First-principles data

crystal	space group	case	theory	remark	net spin on the atom (in its Voronoi cell) [electrons]
diamond cubic Si	Fd-3m	Tl on Si's site, charge 0, spin 1/2, about C3v symmetry, nucleus: Si with 4 Si at 2.35 to 2.36 Å, 6.14 Å from the atom with the most spin, mean of 3 alike	r²SCAN on HSE06 geometries	probably depends on the cell's size	0.021